DFT results

PBE predicts that orthorhombic Cs2PbCdBr6 [Pmm2] has an enthalpy of formation of -1.59 eV atom⁻¹.
PBEsol gives cubic NiMo2 [Fm-3m] an enthalpy of formation of 0.71 eV atom⁻¹.
SevenNet-0 (machine-learned potential) gives cubic Sr2HfPbO6 [Fm-3m] an enthalpy of formation of -2.52 eV atom⁻¹.
r²SCAN+rVV10 gives trigonal InB3N2As2 [P3m1] an enthalpy of formation of 0.65 eV atom⁻¹.
PBE predicts that Sr2PbTiO6 [Amm2] has an enthalpy of formation of -2.34 eV atom⁻¹.
rev-vdW-DF2 predicts that hexagonal FeVN2Br2 [P-6m2] has an enthalpy of formation of -0.29 eV atom⁻¹.
rev-vdW-DF2 predicts that hexagonal TaWS4 [P-6m2] has an enthalpy of formation of -1.07 eV atom⁻¹.
PBE predicts that cubic ZnCo2Se4 [Fd-3m] has an enthalpy of formation of -0.38 eV atom⁻¹.